DFT results

At the DFT-HSE06 level, an O vacancy near the interface of Al2O3 on In-terminated InP(001) (5.8 Å into the amorphous Al2O3 from interface 2, the lower cation-terminated (001) face of InP against Al2O3, at a site bonded to 3 Al) (remark: one site in one model; shallow levels aren't counted; a nearby site is lower; a lower state of another sort isn't counted; a lower structure may be missing) shows a stable charge with the Fermi level at the VBM of InP of 2 e and a stable charge with the Fermi level at the CBM of InP of 0.00 e.